crystal & case & functional & remark & adsorption energy of the reacted state relative to the gas-phase molecule (negative if exothermic) [eV] \\
\hline
CO$_2$ on GaN(0001) where each top Ga atom carries either OH (three in four) or H$_2$O (one in four) & coverage 0.95 per nm², reacted: CHO3 (with OH from the surface, on Ga) & r2SCAN+rVV10 & not checked against measurements; the slab has an unscreened polarization field; the surface is metastable, as it has a lower form; other products may be lower & -0.53 \\